ZnSnAs2 (P-4m2), on the lattice of ZnSnP2 by hybrid DFT (HSE06) → calculated band gap 0.94 eV [experiment: unstrained ZnSnAs2 (I-42d): band gap = 0.73 eV]